With r²SCAN, we obtain for neutral antisite cobalt on the niobium sublattice (CoNb) in CuCo4Nb [No. 216] (relative to the pure elements, supercell of 24 atoms) an energy of formation of 1.33 eV. With r²SCAN, we obtain for a neutral phosphorus monovacancy (VP) in RhNbP [No. 62] (24-atom supercell) a DOS within ~0.4 eV of EF of 0.531 states/eV per atom.